DFT results

* Co3B (Pnma, orthorhombic), double counting: fixed, bands: pbesol, kelvin: 600: PBEsol+DMFT at 600 K with a fixed double counting minimum of the magnetic-ion character at the VBM and at the CBM (DMFT, 0 if gapless or if the gap is set by a wide band) 0.00 %
* CsTi3Bi5 (P6/mmm): r2SCAN V/N 32 Å³/atom
* Mn3SnN (Cmcm, orthorhombic): r2SCAN ρ_calc 6.76 g/cm3, energy relative to competing phases 24 meV/atom, atomisation energy per atom 3.85 eV per atom, electronic density of states at the Fermi level N(E_F) 0.25 per eV per atom
* Mn3ClF5 (Cmmm, orthorhombic): r2SCAN+U maximum magnetic moment on an individual atom 4.30 Bohr magnetons, saturation magnetisation μ_0M_s 0.00 T, energy gain of the FM state over the most stable alternative spin configuration -20 meV per magnetic atom
* MnGaPo2 (P2_1/m, monoclinic): r2SCAN formation enthalpy -0.3 eV per atom
* ullmannite-type IrSbSe (P2_13, cubic): G0W0@r2SCAN (with r2SCAN's spin-orbit coupling added) computed minimum direct band gap (G0W0+SOC) 1.89 eV, computed E_g,dir − E_g (G0W0+SOC) 0.25 eV
* GeIrO3 (Pm, monoclinic): r2SCAN ρ_calc 10.08 g/cm3, energy relative to competing phases 89 meV/atom, atomisation energy per atom 5.19 eV per atom, electronic density of states at the Fermi level N(E_F) 0.24 per eV per atom
* MgAl3O (P3m1, trigonal): r2SCAN V/N 14 Å³/atom
* TiTeF8 (P2_1/c, monoclinic): r2SCAN+rVV10 V/N 14 Å³/atom
* Pd5As3 (C2, monoclinic): r2SCAN+rVV10 ρ_calc 9.70 g/cm3, energy relative to competing phases 70 meV/atom, atomisation energy per atom 4.24 eV per atom, electronic density of states at the Fermi level N(E_F) 0.45 per eV per atom
* La3MoS6 (P21/m): HSE06+D3 formation enthalpy -2.1 eV per atom
* BaAg3GaSe4 (C2/m, monoclinic): r2SCAN formation enthalpy -0.8 eV per atom